Crystal	Space group	Case	Functional	Remark	Result
Hf4 In5 Sc1	P4/mmm, No. 123	-	DFT (r2SCAN)	-	density of states N(E) averaged over approximately EF ± 0.4 eV 0.618 states/eV per atom
Ge4 Ni1 Pt5	Amm2, No. 38	neutral Pt vacancy (site 3 of 3), pure-element reservoirs, 30-atom supercell	PET-MAD-S 1.6 (machine-learned potential)	-	formation energy 1.2 eV
S1 Sc1 Se1(001) slab	C2/m, No. 12	d_slab = 15.1 Å	hybrid DFT (HSE06)	-	CBM depth below vacuum 4.0 eV
La1 O6 Pt1 Sb1	P312, No. 149	-	DFT-PBEsol	-	elastic stiffness c33 165.8 GPa; elastic stiffness c44 59.59 GPa; ν (Hill average) 0.342; longitudinal sound speed in the polycrystalline material 5.422 km s⁻¹; polycrystalline shear wave velocity 2.657 km s⁻¹; Debye characteristic temperature from elastic data 370.3 K
In2 S1 Se1	Imm2, No. 44	neutral In vacancy (site 1 of 4), 32-site supercell	HSE06+D3(BJ)	-	computed maximum gap around the Fermi energy 1.481 eV; computed electronic gap between occupied and empty levels 0.000 eV
thortveitite-type indium germanate	C2/m, No. 12	Ge-site Bi, site fraction 1/6	DFT (r2SCAN)	-	substitution energy E_sub 4.1 eV
Al1 Co2 Ta2(100) slab	P4/mbm, No. 127	d_slab = 13.6 Å	AM05	-	vacuum work function 3.8 eV
Ir8 Mg5 Nb2 Pb1	Cmmm, No. 65	intermediate pair	r2SCAN+SOC	doubtful: it includes the strain energy of another functional's geometry	E_int of the pair (< 0 for attraction) 0.541 eV
Ge2 S3 Sn4 Te3	Pm, No. 6	neutral H interstitial defect, pure-element reservoirs, 24-atom supercell	r2SCAN+SOC	doubtful: it includes the strain energy of another functional's geometry	formation energy 1.4 eV
Mg2SiGeO6	Cm	-	DFT (r2SCAN)	-	atomic volume 11 Å3/atom
V	Im-3m	(0001) surface, 10.6 Å film	TM	-	density of states N(E) averaged over approximately EF ± 0.2 eV 1.556 states/eV per atom
O8 Sn7 Zn1	Amm2, No. 38	Sn-site Al (site 2 of 5), site fraction 1/14	r2SCAN+rVV10	-	substitution energy E_sub -1.6 eV
Co1 Ni4 V4	I4/mmm, No. 139	-	DFT (r2SCAN)	-	density of states N(E) averaged over approximately EF ± 0.4 eV 1.206 states/eV per atom; mixing energy relative to V4Co5 and V4Ni5 in the I4/mmm structure 21.11 meV atom⁻¹
Ba1 Mn1 P2 S8	P-3, No. 147	-	PBEsol+DMFT	-	maximum long-time d-shell magnetic moment in the paramagnetic phase 3.286 μB; maximum short-time (τ = 0) d-shell moment 3.507 μB
Ac1 La1 S4	-	thin film exposing the (010) face, thickness: approx. 8 Å, indexing: ordered cell, substitution: Lu for outermost Ac	HISS	-	computed E_gap 2.6 eV
pyrite-type PdN2	Pa-3	Zr substituting for Pd, 1 in 16	hybrid DFT (HSE06)	-	computed electronic gap between occupied and empty levels 0.000 eV